DFT results

PBEsol gives a neutral N vacancy (next to 3 Ta, 1 Ti and 2 Zr) in ZrTiTa2N4 [Pmm2] (32-atom cell, from the pure elements) a formation energy E<sub>f</sub> of 3.04 eV.
vdW-DF-cx gives a neutral As-on-Na antisite in NaAsS2 [Cc] (32-atom cell, from the pure elements) (remark: doubtful: it includes the strain energy of another functional's geometry) a formation energy E<sub>f</sub> of 3.23 eV.
HSE06 gives Te<sub>Se</sub> (q = 0) in Ga1 Nb4 Se2 Te6 [Imm2] (26-atom supercell, referenced to the pure elements) (remark: doubtful: it includes the strain energy of another functional's geometry) a formation energy E<sub>f</sub> of 0.77 eV.
rMS-RPBEl predicts that a neutral Ar interstitial in BaPt4Pd8 [C2/m] (26-atom cell, from the pure elements) (remark: doubtful: it includes the strain energy of another functional's geometry) has a formation energy E<sub>f</sub> of 4.83 eV.
SevenNet-0 (machine-learned potential) predicts that Ni<sub>Al</sub> (q = 0) (site 4 of 4) in Al7 Ni5 Rh2 [P2/m] (28-atom supercell, referenced to the pure elements) has a formation energy E<sub>f</sub> of 0.97 eV.
PBEsol predicts that Zn<sub>Cd</sub> (q = 0) (next to 4 S) in Cd2 S5 Se1 Zn4 [Cm] (36-atom supercell, referenced to the pure elements) has a formation energy E<sub>f</sub> of -0.45 eV.
r²SCAN+rVV10 gives O<sub>i</sub> (q = 0) in Mo3 S3 Se2 Te1 [P1] (36-atom supercell, referenced to the pure elements) (remark: doubtful: it includes the strain energy of another functional's geometry) a formation energy E<sub>f</sub> of 1.15 eV.
r2SCAN gives a neutral N vacancy (site 2 of 2) in Ti5FeN6 [C2/m] (36-atom cell, from the pure elements) (remark: not the ground state) a formation energy E<sub>f</sub> of 2.66 eV.
PBEsol gives a neutral Al-on-Mg antisite in MgNi2Al [Fm-3m] (32-atom cell, from the pure elements) a formation energy E<sub>f</sub> of -1.21 eV.
vdW-DF-cx predicts that Cs<sub>K</sub> (q = 0) in Br4 Cs2 In1 K1 [P2/m] (32-atom supercell, referenced to the pure elements) (remark: doubtful: it includes the strain energy of another functional's geometry) has a formation energy E<sub>f</sub> of -0.14 eV.
PET-OMat-S (machine-learned potential) predicts that Ta<sub>Nb</sub> (q = 0) in Nb1 Ta1 W6 [Cmmm] (32-atom supercell, referenced to the pure elements) has a formation energy E<sub>f</sub> of -0.16 eV.
r2SCAN predicts that V<sub>Te</sub> (q = 0) in Ag2 Hg1 S3 Sn1 Te1 [Cm] (32-atom supercell, referenced to the pure elements) has a formation energy E<sub>f</sub> of 0.95 eV.
vdW-DF-cx predicts that a neutral Ga-on-Te antisite in a sheet of Ga2TeSe (32-atom cell, from the pure elements) (remark: doubtful: it includes the strain energy of another functional's geometry) has a formation energy E<sub>f</sub> of 2.26 eV.
PET-MAD-S 1.6 (machine-learned potential) predicts that H<sub>i</sub> (q = 0) in Ba6 N1 Pd1 [C2/m] (32-atom supercell, referenced to the pure elements) has a formation energy E<sub>f</sub> of -0.88 eV.
r²SCAN+SOC predicts that Rh<sub>Ag</sub> (q = 0) in Ag2 Ba8 Pt1 Rh1 [P2/m] (24-atom supercell, referenced to the pure elements) (remark: doubtful: it includes the strain energy of another functional's geometry) has a formation energy E<sub>f</sub> of -0.02 eV.
r2SCAN gives Mg<sub>La</sub> (q = 0) in La1 Mg1 Rh4 [F-43m] (24-atom supercell, referenced to the pure elements) a formation energy E<sub>f</sub> of 1.26 eV.
PBEsol predicts that K<sub>Cs</sub> (q = 0) in Cs2 H6 Ir1 K1 [Fm-3m] (40-atom supercell, referenced to the pure elements) has a formation energy E<sub>f</sub> of 0.02 eV.
HSE06 gives V<sub>Ti</sub> (q = 0) (site 2 of 2) in Nb1 O8 Ti3 [C2/m] (36-atom supercell, referenced to the pure elements) (remark: doubtful: it includes the strain energy of another functional's geometry) a formation energy E<sub>f</sub> of 7.02 eV.
PBEsol gives a neutral B interstitial in InAl2B3N6 [Cm] (36-atom cell, from the pure elements) a formation energy E<sub>f</sub> of 1.69 eV.
rev-vdW-DF2 predicts that Ga<sub>In</sub> (q = 0) (site 2 of 3) in As4 Ga1 In3 [P3m1] (32-atom supercell, referenced to the pure elements) (remark: doubtful: it includes the strain energy of another functional's geometry) has a formation energy E<sub>f</sub> of -0.27 eV.
SCAN+rVV10 predicts that V<sub>Sn</sub> (q = 0) (next to 4 Si) in Ge1 Si2 Sn3 [I-4m2] (30-atom supercell, referenced to the pure elements) (remark: doubtful: it includes the strain energy of another functional's geometry) has a formation energy E<sub>f</sub> of 2.14 eV.
r²SCAN+rVV10 predicts that V<sub>Al</sub> (q = 0) in Al1 F6 Fe1 [P-31c] (48-atom supercell, referenced to the pure elements) (remark: doubtful: it includes the strain energy of another functional's geometry) has a formation energy E<sub>f</sub> of 15.96 eV.
r2SCAN predicts that a neutral Pt vacancy (site 3 of 3) in Pt5Sn [C2/m] (36-atom cell, Pt-rich) has a formation energy E<sub>f</sub> of 0.41 eV.
PET-OMAD-S (machine-learned potential) predicts that V<sub>Pt</sub> (q = 0) (9-fold site) in P1 Pt3 Y1 [Pm] (30-atom supercell, referenced to the pure elements) has a formation energy E<sub>f</sub> of 1.64 eV.
PBEsol predicts that V<sub>Ga</sub> (q = 0) (site 3 of 4) in As1 Ga4 In3 Sb6 [Cm] (42-atom supercell, referenced to the pure elements) (remark: doubtful) has a formation energy E<sub>f</sub> of 2.04 eV.
WC predicts that a neutral Nb vacancy (site 1 of 4) in TaNb7As3P5 [C2] (32-atom cell, from the pure elements) (remark: doubtful: it includes the strain energy of another functional's geometry) has a formation energy E<sub>f</sub> of 4.37 eV.
r2SCAN gives a neutral Al vacancy (13-fold site) in Ir3Al4 [R-3m] (28-atom cell, Al-rich) a formation energy E<sub>f</sub> of 3.60 eV.
MACE-MPA-0+D3(BJ) (machine-learned potential) gives V<sub>Lu</sub> (q = 0) in H6 Lu1 Na1 Ru1 [F-43m] (36-atom supercell, referenced to the pure elements) a formation energy E<sub>f</sub> of 6.88 eV.
r2SCAN gives V<sub>P</sub> (q = 0) (next to 4 In) in Al1 As4 In5 P2 [P3m1] (48-atom supercell, referenced to the pure elements) a formation energy E<sub>f</sub> of 2.71 eV.
r²SCAN+SOC gives a neutral Te vacancy (site 2 of 3) in Ti5Te8 [C2/m] (26-atom cell, Te-rich) (remark: doubtful: it includes the strain energy of another functional's geometry) a formation energy E<sub>f</sub> of 2.76 eV.
TM gives V<sub>P</sub> (q = 0) (site 2 of 3) in Al5 As3 Ga1 P3 [Pm] (24-atom supercell, referenced to the pure elements) (remark: doubtful: it includes the strain energy of another functional's geometry) a formation energy E<sub>f</sub> of 4.01 eV.
PBEsol predicts that Bi<sub>Ac</sub> (q = 0) in Ac1 Bi1 Na2 Se4 [P2/m] (32-atom supercell, referenced to the pure elements) has a formation energy E<sub>f</sub> of 3.83 eV.